Formula & Case & Functional & Remark & In 3d binding energy relative to the average for indium in the defect-free film [eV] \\
\hline
low-density a-InGaZnO4 model with ρ = 4.75 g·cm⁻³ & In atom (neighbours O at 2.05, 2.06, 2.08, 2.15 and 2.24 Å; nearest metal Ga at 2.78 Å), quenched structure 5, no defects & HSE06 ΔSCF on r²SCAN geometries & not checked against measurements; a learned potential made the glass & 0.18 \\